{"compound": "methylated amorphous SiO2 (a model of SiOCH), with 2.8 Si-CH3 and 1.4 OH per nm²", "system": "RuO4 adsorbed on a full inhibitor layer of methanesulfonic acid (bound by MeSO3H + OH* → CH3SO3* + H2O; 0.7 per nm²), 1.45 nm² cell", "method": "transition-state theory on rev-vdW-DF2//r2SCAN+rVV10", "remark": "not checked against measurements; one patch of a glass that a learned potential made; the slab may have a lower form; with estimated vibrations", "Arrhenius activation energy of molecular desorption (250 °C) [eV]": 0.29, "log10 of the rate constant of molecular desorption in s⁻¹ (150 °C)": 11.9, "log10 of the rate constant of molecular desorption in s⁻¹ (250 °C)": 12.6, "log10 of the rate constant of molecular desorption in s⁻¹ (350 °C)": 13.0}
{"compound": "In2O3 in the amorphous state", "system": "In atom (bonded to 4 O; 3.92 Å from the defect) at interstitial H (charge +1; as a hydroxyl; nearest metals In at 2.7 Å, In at 2.7 Å, In at 2.7 Å, In at 2.8 Å and In at 2.9 Å)", "method": "DFT (r2SCAN)", "remark": "such values missed their lab check, which had only other elements; a learned potential made the glass", "quadrupole coupling C_Q of ¹¹⁵In [MHz]": 96, "field-gradient asymmetry η": 0.59}
{"compound": "amorphous InGaZnO4 with 6.9 OH per nm²", "system": "I atom (bonded to Zn of the surface; accepting an H bond from O) of reacted SiH2I2 (split into SiH2 (on O), I (on Zn) and I (on In)), coverage 0.86 per nm²", "method": "PBEsol ΔSCF on r2SCAN+rVV10 geometries", "remark": "its lab check passed, but had no case like this; one small patch, and a learned potential made the glass; the surface is metastable, as it has a lower form; other products may be lower", "core-level I 3d5/2 binding energy (from the vacuum level of the adsorbate-free surface, calibrated to one measured line) [eV]": 623.92}
{"compound": "SiI2CH2CHCH2 adsorbed on Si-terminated PtSi(011) (axes b < a < c)", "method": "rev-vdW-DF2", "shortest bond from adsorbate C to surface Si [Å]": 1.95, "shortest bond from adsorbate Si to surface Pt [Å]": 2.37, "shortest bond from adsorbate I to surface Si [Å]": 2.70, "longest C-C bond length within the adsorbate [Å]": 1.57, "C-Si bond length within the adsorbate [Å]": 1.92, "longest Si-I bond length within the adsorbate [Å]": 2.68}
{"compound": "free pair of neutral nitrogen and osmium atoms", "system": "lowest state found, referenced to the free atoms", "method": "scalar-relativistic LDA", "remark": "not checked against measurements", "interaction energy (0.2 Å apart) [eV]": 8341.1, "interaction energy (0.25 Å apart) [eV]": 5111.2, "interaction energy (0.3 Å apart) [eV]": 3325.7, "interaction energy (0.35 Å apart) [eV]": 2226.6, "interaction energy (0.4 Å apart) [eV]": 1533.8, "interaction energy (0.45 Å apart) [eV]": 1088.0}
{"compound": "Si(100)-(2×1), with one OH and one H on each dimer, and every OH on the same side of the row", "system": "reacted NF3 (split into N (on Si) and 3 × F (on Si)), coverage 0.85 per nm²", "method": "r2SCAN on r2SCAN+rVV10 geometries", "remark": "other products may be lower", "shift of the vacuum level by the adsorbate (relative to the adsorbate-free surface) [eV]": 0.65}
{"compound": "the reaction TiI4* + SiH3* → TiI3* + SiH3I* on Si/Ti-terminated Ti5Si3(0001)", "method": "harmonic transition-state theory on RPBE//rev-vdW-DF2", "remark": "its magnetic state may differ from rev-vdW-DF2's; the program warned about an electronic state; an adsorbate has partly split", "log10 of the backward rate constant in s⁻¹ (300 °C, per site at unit coverages)": -4.7}
{"compound": "pristine W(110)", "system": "reaction [C11H19O2]* + HfCp(NMe2)3 → NMe2* + [C11H19O2]Hf(C5H5)(NMe2)2* (HfCp(NMe2)3 = (cyclopentadienyl)tris(dimethylamido)hafnium) at a full inhibitor layer of 2,2,6,6-tetramethyl-3,5-heptanedione (enol) (bound by Hthd → C11H19O2* + ½ H2; 1.3 per nm²), 1.48 nm² surface unit cell, gas-phase pressure of 10 Pa", "method": "transition-state theory on r2SCAN+rVV10", "remark": "not checked against measurements; from a constrained structure, not a true saddle; with estimated vibrations", "log10 of the prefactor of the reaction from the adsorbed state in s⁻¹ (250 °C)": 8.2, "log10 of the rate constant of the reaction from the adsorbed state in s⁻¹ (250 °C)": -49.0}